Calculated properties

compound  system  functional  remark  net Rh growth per cycle (100 °C) [atoms/nm²]
thermal ALD of Rh on Rh(111) from RhH(CO)4, then (CH3)3CNH2  doses: 10 Pa for 2 s then 100 Pa for 10 s, with 5 s purges  a mean-field microkinetic model on optB88-vdW//rev-vdW-DF2 (worse than guessing on published processes)  this model missed its lab check; the model has no sink for the precursor's carbon, so any that stays limits growth; unlimited, CVD-like growth from an endless supply of gas, with solid C favoured  15